| Formula | Space group | Method | Remark | Energy of mixing from SnSi3 and Si3Ge in the Fmm2 structure [meV/atom] |
|---|---|---|---|---|
| Sn2Si9Ge | Fmm2 | HSE06 | doubtful: it includes the strain energy of another functional's geometry | 4.369 |